Computed values

InAlGa₂O₆ (R3) / SevenNet-l3i5 (machine-learned potential) / elastic stiffness constant C44 69.80 GPa / maximum zone-centre vibrational frequency of the computational cell 647.4 cm-1 / formation energy referenced to the R3 phases of InAl₃O₆ and InGa₃O₆ -0.160 meV atom⁻¹ / Poisson's ratio (Hill) 0.310 / polycrystalline longitudinal sound velocity 7.030 km s⁻¹ / aggregate shear-wave velocity V_S 3.687 km s⁻¹
Hg₂ZnSeTe₂ (I4̄m2) / PET-MAD-S 1.6 (machine-learned potential) / elastic stiffness constant C44 24.22 GPa / Poisson's ratio (Hill) 0.334
Nb₂BP (P6₃/mmc) / PET-MAD-S 1.6 (machine-learned potential) / elastic stiffness constant C44 178.0 GPa / Poisson's ratio (Hill) 0.219 / polycrystalline longitudinal sound velocity 7.430 km s⁻¹ / aggregate shear-wave velocity V_S 4.455 km s⁻¹ / Debye temperature from elastic constants 606.4 K
Ta₂NbC₃ (P3̄m1) / PET-OMAD-S (machine-learned potential) / elastic stiffness constant C44 195.2 GPa / Poisson's ratio (Hill) 0.285 / polycrystalline longitudinal sound velocity 6.309 km s⁻¹ / aggregate shear-wave velocity V_S 3.459 km s⁻¹ / Debye temperature from elastic constants 516.7 K
Ge₃Sn₃P₅N₃ (P6̄) / PET-MAD-S 1.6 (machine-learned potential) / elastic stiffness constant C44 21.53 GPa / maximum zone-centre vibrational frequency of the computational cell 614.8 cm-1
Ca₄PSbO (I4mm) / MACE-MPA-0 (machine-learned potential) / elastic stiffness constant C44 32.47 GPa
LaYGeI₂ (R3m) / MACE-MPA-0+D3(BJ) (machine-learned potential) / elastic stiffness constant C44 11.37 GPa / Poisson's ratio (Hill) 0.300
BiSbSeTe₂ (R3m) / PET-OMat-S+D3(BJ) (machine-learned potential) / elastic stiffness constant C44 31.31 GPa / Poisson's ratio (Hill) 0.285
TiBiAl2O6 (R3) / MACE-MPA-0 (machine-learned potential) / elastic stiffness constant C44 54.71 GPa / maximum zone-centre vibrational frequency of the computational cell 682.6 cm-1
Li3Cl2Br (I4/mmm) / r2SCAN+D3(BJ) / elastic stiffness constant C44 25.32 GPa / Poisson's ratio (Hill) 0.217 / polycrystalline longitudinal sound velocity 5.000 km s⁻¹ / aggregate shear-wave velocity V_S 3.007 km s⁻¹ / Debye temperature from elastic constants 380.5 K
In3Ga2P5 (I-4m2) / PET-OMAD-S (machine-learned potential) / elastic stiffness constant C44 45.06 GPa / Poisson's ratio (Hill) 0.288 / empirical-model Hv 5.223 GPa / polycrystalline longitudinal sound velocity 5.038 km s⁻¹ / aggregate shear-wave velocity V_S 2.751 km s⁻¹ / Debye temperature from elastic constants 320.2 K
MnFeCo (I4mm) / MACE-MPA-0 (machine-learned potential) / elastic stiffness constant C44 126.7 GPa / Poisson's ratio (Hill) 0.214